Computed values

compound, symmetry, case, method, remark, result
Si2ON2, Cmc21, As on O's site, r²SCAN with HSE06 band edges, this method missed its lab check, most positive stable charge state 3 e; q_min (lowest stable charge state) -1 e
"nitrogen-on-oxygen substitutional defect in InGaZnO4 (amorphous, 270 K/ps cooling)", -, "nearest neighbors of the original O atom: Ga (1.90 Å), Zn (1.98 Å), Zn (2.05 Å), In (2.19 Å)", r2SCAN meta-GGA, "a learned potential made the glass; not checked against measurements, and a related check on crystals missed; one site in one model", "energy of reaction of ½N2 with the oxygen vacancy of charge 0 to give a filled site of charge -1 (Fermi level at the bottom of the conduction band, negative if energetically favourable) -0.16 eV; energy of reaction of ½N2 with the oxygen vacancy of charge +2 to give a filled site of charge -1 (Fermi level at the bottom of the conduction band, negative if energetically favourable) 1.30 eV"
an O vacancy with added 2 H near the interface of amorphous Al2O3 on bixbyite In2O3(001), -, 1.2 Å into the amorphous Al2O3 from interface 1, HISS, one site in one model; a lower structure may be missing; the passivant doesn't stay bonded at the defect; includes a wider rearrangement of the stack; its depth differs with its charge; not checked against measurements, binding energy (positive if bound) relative to 2 free H atoms (Fermi level at the VBM of bixbyite In2O3) 11.34 eV; binding energy (positive if bound) relative to 2 free H atoms (Fermi level at mid-gap of bixbyite In2O3) 7.79 eV
substitutional Al_N in the TiN(001)-electrode/a-HfO2/TiN(001)-electrode stack, -, "2.6 Å off the electrode's outermost plane at interface 1, site: 5 Ti, 8.6×10¹³ per cm²", GGA-PBEsol, one site in one model; the defect moves or rebonds away from this site, "qB(Al), the net Bader charge 2.44 e"